Formula; System; Theory; Remark; Result
otherwise Cl-covered Ge(001) with a (2×1) reconstruction; "reaction SiH2(g) → SiH2* (addition to dangling bonds; the Si atom bridges the two sites) at the two atoms of one dimer (bare Ge and bare Ge), 2.56 nm² surface cell"; r2SCAN+rVV10; "not checked against measurements; a structure isn't fully relaxed"; product energy referenced to the separated reactants -3.39 eV
the reaction CH2CH* → C2H2* + H* on Ru(10-11); -; rev-vdW-DF2; not checked against measurements; energy change of the surface reaction, each species adsorbed on its own -0.68 eV